crystal  system  method  remark  result
gaseous AuMe(PMe3)  name: methyl(trimethylphosphine)gold  ωB97M-V without VV10//ωB97X-D3(BJ)  not checked against measurements  isotropic static electronic polarizability 16.9 Å^3
Cr + Cr system (two neutral atoms in free space)  lowest state identified, spin-unrestricted SCF  scalar-relativistic r2SCAN  -  2M_S at R = 0.2 Å 4; 2M_S at R = 0.25 Å 0.00; 2M_S at R = 0.3 Å 0.00; 2M_S at R = 0.35 Å 0.00; 2M_S at R = 0.4 Å 2; 2M_S at R = 0.45 Å 2
gas-phase reaction MnCp(CO)2(NH3) → MnCp(CO)2 + NH3  -  a collision-limit estimate on PBE0-D3(BJ)  not checked against measurements; a ground state's spin is unsure  upper-limit estimate of log10(k∞ / s⁻¹) at T = 200 °C 8.8; upper-limit estimate of log10(k∞ / s⁻¹) at T = 300 °C 10.6; upper-limit estimate of log10(k∞ / s⁻¹) at T = 400 °C 11.8
tetragonal (P42/nmc) ZrO2 doped with 12.5 at.% Ti (cation basis)  epitaxially strained to the (111) plane of the polar phase at -2% biaxial strain, in its own lowest-energy orientation, single Zr28Ti4O64 SQS  DFT-LDA  the same calculation in r2SCAN+rVV10 missed its lab check; the tetragonal cell is distorted, and is tetragonal only on average  mean static k value at fixed strain 40.8; clamped static out-of-plane κ for a fourfold axis about 55° to the film normal 41.5; ε_min^S (static, smallest principal value) 21.6; middle principal static relative permittivity at fixed strain 48.5; maximum principal static dielectric constant, strain-clamped 52.1
SiGe (F-43m) with Al on 3.12% of the Ge sites (7.3×10²⁰ cm⁻³)  ordered alloy, periodic array of neutral dopants, at the undoped r2SCAN lattice, no spin-orbit coupling  r²SCAN  not checked against measurements  v_doped/v_undoped (band velocity at the Fermi surface, supercell folding corrected) 0.98; Fermi-surface spectral weight of the unfolded band 93 %; relative Al weight in the band's Fermi-surface states 2.7 %; projected weight of the undoped band on the atom to be replaced, at the Fermi surface 1.9 %
In2O3 in the amorphous state  O atom (bonded to 4 In; 3.13 Å from the defect) at interstitial H (charge +1; as a hydroxyl; nearest metals In at 2.5 Å, In at 2.5 Å, In at 2.7 Å, In at 2.8 Å and In at 2.9 Å)  HSE06 on r2SCAN geometries  such values missed their lab check; a learned potential made the glass; the sign means little, as η is near 1  ¹⁷O quadrupole coupling C_Q (eQV_zz/h) 2.07 MHz
interstitial Au in amorphous As2Se3  average of the lowest-energy sites of the cells  r²SCAN  not checked against measurements; a learned potential made the glass; the guest binds to a flaw of the glass in some cells  E(+1/-1) - E_VBM 0.65 eV
initially bare rutile TiO2(110), after adsorbing 5.2 HF per nm²  1.15 nm² cell  r2SCAN+rVV10  a rebuilt layer, which a real surface needn't reach; sensitive to the slab's thickness  q_F from Bader charge analysis, averaged over added F with 2 Ti in the first coordination shell -0.72 e; mean F-Ti bond length for added F bonded to 2 Ti 1.988 Å
bare copper(111)  reaction SiH2I2 → SiH2I* + I* at a full inhibitor layer of butanethiol (bound by BuSH → C4H9S* + ½ H2; 6.1 per nm²), less one molecule per cell,, A = 1.48 nm², P = 10 Pa  transition-state theory on optB88-vdW//r2SCAN+rVV10  not checked against measurements; the product can fall back, so it assumes a further step that takes 1 s; with estimated vibrations  log10 of the site-normalized net reaction rate in s⁻¹ at 250 °C, with competing channels neglected -10.1; log10 of the site-normalized net reaction rate in s⁻¹ at 400 °C, with competing channels neglected -10.6; log10 of the site-normalized net reaction rate in s⁻¹ at 550 °C, with competing channels neglected -10.8
wurtzite AlN co-doped with Zn (8.33% of cation sites) and Hf (8.33% of cation sites)  (0001)-oriented film at -2% biaxial strain, single Al40Zn4Hf4N48 special quasirandom structure  r2SCAN+rVV10  -  crystallographic density 4.471 g/cc; effective polar phonon frequency perpendicular to c 662 1/cm; effective polar phonon frequency along c 561 1/cm
gas-phase oxidative addition MoCp(CO)(NO) + H2 → MoH2Cp(CO)(NO)  -  ωB97X-D3(BJ)  a species has a lower, rearranged form; a species is a high-lying quintet, not what would really form  product-state d_H–H of the scissile bond after cleavage 1.73 Å; residual Mayer bond order of the cleaved H-H bond in the product 0.04; Mo-H distance (shorter new bond in the product) 1.68 Å; Mo-H Mayer bond order (shorter new bond in the product) 0.82; Mo-H distance (longer new bond in the product) 1.69 Å; Mo-H Mayer bond order (longer new bond in the product) 0.91
amorphous indium-zinc oxide (1:5 In:Zn)  O atom (bonded to 4 Zn at 1.90 to 2.03 Å), pristine structure from quench run 1  HSE06 on r2SCAN geometries  such values missed their lab check; a learned potential made the glass  ¹⁷O quadrupole coupling C_Q (eQV_zz/h) -1.21 MHz